Simulation summary

compound & space group & case & theory & remark & phonon frequency at 50% thermal conductivity accumulation [THz] & MFP below which phonons contribute 50% of the lattice thermal conductivity [nm] \\
\hline
MgO & Fm-3m & B on Mg's site, charge -1, B relaxed off the site, no free-carrier scattering, 1e20 defects/cm³, 300 K, relaxation-time approximation & HSE06 (partly with r2SCAN force constants) + T-matrix and Boltzmann transport & the same calculation in r2SCAN missed its lab check on dopants that give free carriers; the defect's scattering is probably a little low & 5.6 & 25 \\
ZnInGaO4 & R3m & P on Ga's site, ordered model, charge +2, no free-carrier scattering, 1e20 defects/cm³, 300 K, relaxation-time approximation & r2SCAN + T-matrix and Boltzmann transport & this method missed its lab check on dopants that give free carriers; the defect's scattering is probably a little low; the real, disordered material conducts heat much less well & 1.5 & 220 \\
beta-Ga2O3 & C2/m & Sb on Ga's site, octahedral Ga site, charge +2, no free-carrier scattering, 1e20 defects/cm³, 300 K, relaxation-time approximation & PBEsol (partly with r2SCAN force constants) + T-matrix and Boltzmann transport & the same calculation in r2SCAN missed its lab check on dopants that give free carriers; the defect's scattering is probably a little low & 2.1 & 77 \\
cubic In$_{2}$O$_{3}$ & - & P atom occupying an O lattice site (P$_{O}$), charge +5, P relaxed off the site, like an interstitial beside a vacancy, no free-carrier scattering, 1e20 defects/cm³, 300 K, relaxation-time approximation & HSE06 (partly with r2SCAN force constants) + T-matrix and Boltzmann transport & the same calculation in r2SCAN missed its lab check on dopants that give free carriers; the defect's scattering is probably a little low; may not be converged in the phonon mesh; rough, as an atom is too loosely held to be harmonic & 1.5 & 34 \\
zinc-blende InP & F-43m & Nb on In's site, charge +2, no free-carrier scattering, 1e20 defects/cm³, 300 K, relaxation-time approximation & HSE06 (partly with r2SCAN force constants) + T-matrix and Boltzmann transport & the same calculation in r2SCAN missed its lab check on dopants that give free carriers; the defect's scattering is probably a little low; from a small supercell, whose images affect the defect strongly & 1.1 & 470 \\
4H-SiC & P63mc & Sn on C's site, 4H polytype, hexagonal (h) C site, charge +1, 1 unpaired electron, no free-carrier scattering, 1e20 defects/cm³, 300 K, relaxation-time approximation & HSE06 (partly with r2SCAN force constants) + T-matrix and Boltzmann transport & the same calculation in r2SCAN missed its lab check on dopants that give free carriers; the defect's scattering is probably a little low; leaves out scattering by the defect's spin or reorientation; rough, as its electronic state depends on the k-points & 2.4 & 630 \\
zinc-blende Ge$_{0.5}$Si$_{0.5}$ & F$\bar{4}$3m, #216 & Al atom occupying a Ge lattice site (Al$_{Ge}$), ordered model, charge -1, no free-carrier scattering, 1e20 defects/cm³, 300 K, relaxation-time approximation & r2SCAN + T-matrix and Boltzmann transport & this method missed its lab check on dopants that give free carriers; the real, disordered material conducts heat much less well & 1.9 & 820 \\
AlN & - & vanadium atom occupying an Al lattice site, neutral, 2 unpaired electrons, 1e20 defects/cm³, 300 K, relaxation-time approximation & PBEsol (partly with r2SCAN force constants) + T-matrix and Boltzmann transport & the same calculation in r2SCAN missed its lab check; leaves out scattering by the defect's spin or reorientation & 3.6 & 300 \\
cubic BAs & F-43m & Ga on B's site, neutral, 1e20 defects/cm³, 300 K, relaxation-time approximation & r2SCAN + T-matrix and Boltzmann transport & this method missed its lab check & 4.4 & 230 \\
Si & - & substitutional Pt (Pt$_{Si}$), neutral, 1e20 defects/cm³, 300 K, relaxation-time approximation & r2SCAN + T-matrix and Boltzmann transport & this method missed its lab check; rough, as its electronic state depends on the k-points; rough, as an atom is too loosely held to be harmonic & 5.2 & 24 \\
GaN & - & Si atom occupying a N lattice site (Si$_{N}$), charge -1, no free-carrier scattering, 1e20 defects/cm³, 300 K, relaxation-time approximation & HSE06 (partly with r2SCAN force constants) + T-matrix and Boltzmann transport & the same calculation in r2SCAN missed its lab check on dopants that give free carriers; the defect's scattering is probably a little low; the change in the bonds probably reaches beyond the atoms calculated & 2.1 & 900 \\
AlAs & - & B atom occupying an Al lattice site (B$_{Al}$), neutral, 1e20 defects/cm³, 300 K, relaxation-time approximation & r2SCAN + T-matrix and Boltzmann transport & this method missed its lab check & 1.9 & 410 \\
GaAs & - & interstitial Si (Si$_{i}$), charge +2, no free-carrier scattering, 1e20 defects/cm³, 300 K, relaxation-time approximation & HSE06 (partly with r2SCAN force constants) + T-matrix and Boltzmann transport & the same calculation in r2SCAN missed its lab check on dopants that give free carriers; the defect's scattering is probably a little low; from a small supercell, whose images affect the defect strongly & 1.4 & 390 \\
β-Si$_{3}$N$_{4}$ & - & Se atom occupying a N lattice site (Se$_{N}$), 2c (on the threefold axis) N site, charge +1, no free-carrier scattering, 1e20 defects/cm³, 300 K, relaxation-time approximation & r2SCAN + T-matrix and Boltzmann transport & this method missed its lab check on dopants that give free carriers; the defect's scattering is probably a little low; this method makes the pure crystal's conductivity far too high & 3.8 & 120 \\
monoclinic ZrO$_{2}$ & - & C atom occupying a Zr lattice site (C$_{Zr}$), neutral, C relaxed off the site, like an interstitial beside a vacancy, 1e20 defects/cm³, 300 K, relaxation-time approximation & PBEsol (partly with r2SCAN force constants) + T-matrix and Boltzmann transport & the same calculation in r2SCAN missed its lab check; the host's anharmonic force constants fit less well than usual & 2.6 & 21 \\
zinc-blende AlP & F$\bar{4}$3m, #216 & B atom occupying a P lattice site (B$_{P}$), charge -2, no free-carrier scattering, 1e20 defects/cm³, 300 K, relaxation-time approximation & HSE06 (partly with r2SCAN force constants) + T-matrix and Boltzmann transport & the same calculation in r2SCAN missed its lab check on dopants that give free carriers; the defect's scattering is probably a little low & 2.7 & 300 \\